adsorbate-free m-ZrO2(-111), etch step *OH + *OH → *O + H2O(g) (H2O forming from OH and a neighbouring OH; once the site has reacted with 2 HCl), simulation cell with a 1.33 nm² cross-section parallel to the surface; r²SCAN+rVV10; Bader charge of the reacting H atom at the transition state: 0.62 e
dissociation step *Mo(PF3)6 → *Mo(PF3)5 + *PF3 on O/Mo(110) with 6.8 O atoms per nm² already on the surface, 1.75 nm² of surface per periodic cell; harmonic transition-state theory on RPBE//rev-vdW-DF2 (remark: a bond is so stretched that an adsorbate may be little more than its pieces); log10 of the backward rate constant in s⁻¹ (300 °C, per site at unit coverages): 13.1
a Si vacancy near the interface of nitrided SiO2 on the polar faces of 4H-SiC, 3.2 Å into the 4H-SiC from interface 1, the Si face, (0001), of 4H-SiC against nitrided SiO2; HSE06 (remark: one site in one model; one charge is only metastable; this method missed its lab check); transition level above valence band of 4H-SiC (-3/-4): 3.24 eV
Si(100)-(2×1):Br with one Br per dimer Si atom, one impact of a neutral 50 eV Ar atom, off-normal angle 55°, line of incidence missing Br at 2.1 Å above the top by 1.80 Å and Br at 2.1 Å above the top by 1.84 Å, substrate at 0 K, z measured downward from the highest host atom, z < 0 above; r²SCAN molecular dynamics (remark: one trajectory, not a mean); kinetic energy of the slab (at 304.5 fs): 13.55 eV; kinetic energy of the slab (at 345.1 fs): 13.00 eV; kinetic energy of the slab (at 680.4 fs): 6.95 eV
reactant complex of the gas-phase oxidative addition Rh(EtCp)(CO) + H2S → RhH(EtCp)(SH)(CO), singlet spin state; ωB97M-V//ωB97X-D3(BJ) (remark: not checked against measurements); enthalpy at 298 K relative to the separated reactants: -122.5 kJ/mol
missing O atom near the interface of noncrystalline Al2O3 with the β-Ga2O3(-201) surface, 6.0 Å deep, β-Ga2O3 side of interface 1; HISS (remark: one site in one model; shallow levels aren't counted); stable charge with the Fermi level at the VBM of β-Ga2O3: 2 e; stable charge with the Fermi level at the CBM of β-Ga2O3: 0.00 e
CH3OH* → CH2OH* + H* on the Al-terminated D0₂₃ ZrAl3(110) surface; rev-vdW-DF2 (remark: not checked against measurements); reaction energy (each species adsorbed separately): -0.09 eV
CoSi2 (Fm-3m), fluorite-type structure, in shear on (111) along [1-10], other stresses relaxed; PBEsol (remark: the same calculation in r2SCAN missed its lab check; in r2SCAN an instability sets in before the peak); ideal shear strength (first peak of the true stress): 17.7 GPa
zinc-blende GeSi, mercury substitutional on silicon, an ordered alloy, charge +1, spin 3/2, about Td symmetry, nucleus: Ge with 3 Si at 2.38 Å and 1 Hg at 2.59 Å, 2.59 Å from the atom with the most spin, mean of 4 alike; HSE06 (remark: the ground state is unsure; probably depends on the cell's size; sensitive to the k-mesh; the isotropic part lacks core polarization); isotropic ⁷³Ge hyperfine coupling a: -4.52 MHz; axial ⁷³Ge hyperfine coupling b (A∥ = a + 2b): -4.40 MHz
adsorbate-free β-Si3N4(0001), Ti atom (in C6H18N3Ti; bonded to 3 N, and to 3 N of the surface) of reacted Ti(NMe2)4 (split into C6H18N3Ti (on N and Si) and C2H6N (on Si)), adsorbate coverage of 0.67 per nm²; PBEsol ΔSCF on r²SCAN+rVV10 geometries (remark: not checked against measurements; the surface is metastable, as it has a lower form; other products may be lower; less sure, as electrons probably drifted into a level that the hole pulls down; less sure for a transition metal in a compound); core-level Ti 2p3/2 binding-energy shift (relative to Ti bonded to 4 N in gaseous Ti(NMe2)4): 1.65 eV
h-BN (P63/mmc), N on B's site next to a vacancy of B, at the measured lattice, charge 0, spin 1/2, about Cs symmetry, nucleus: N with 2 B at 1.39 Å, with the most spin; HSE06; principal ¹⁴N hyperfine value (smallest in size): 80.2 MHz; principal ¹⁴N hyperfine value (middle in size): 83.7 MHz; principal ¹⁴N hyperfine value (largest in size): 157 MHz; core-polarization part of the isotropic ¹⁴N hyperfine coupling: -24.4 MHz
isolated Fe adatom at the B-type step (triangular microfacet) on Cu(111); transition-state theory on r²SCAN+rVV10 (remark: this method missed its lab check on barriers); rate per path of descending the step by a hop (25 °C): 8.7 s⁻¹; rate per path of descending the step by a hop (100 °C): 1800 s⁻¹; rate per path of descending the step by a hop (250 °C): 750000 s⁻¹; rate per path of descending the step by a hop (400 °C): 2.2e+07 s⁻¹